Compound & Symmetry & System & Theory & Remark & Mean density of states in a window of roughly ±0.4 eV centred on E$_{F}$ [states/eV per atom] \\
\hline
hexagonal Ta$_{2}$NbWS$_{8}$ & P$\bar{6}$m2 & neutral niobium-on-tantalum antisite (NbTa), 36-atom cell & DFT (r2SCAN) & - & 0.489 \\
tetragonal La$_{2}$Cu$_{4}$Zn$_{3}$Ga & P$\bar{4}$m2 & neutral gallium self-interstitial (Ga$_{\mathrm{i}}$), 30-atom cell & DFT-LDA & - & 0.550 \\
SrCa2ZnN & Pmmm & C substituting for N, 1 in 6 & hybrid DFT (HSE06) & - & 0.559 \\
ScPt2Zn3 & P6/mmm & neutral Sc vacancy, 36-atom cell & r2SCAN+SOC & - & 0.449 \\
monoclinic Hf$_{2}$TiN$_{3}$ & P2$_{1}$/m & - & DFT (r2SCAN) & - & 0.352 \\
ScNi2Au & P4/mmm & neutral Au vacancy, 32-atom cell & MS0 & doubtful & 0.206 \\
tetragonal Sc$_{3}$PdAg$_{2}$ & P4/mmm & neutral missing palladium atom (VPd), 24-atom cell & BEEF-vdW & - & 1.041 \\
Ca3Zn & Cmcm & - & DFT (r2SCAN) & - & 0.976 \\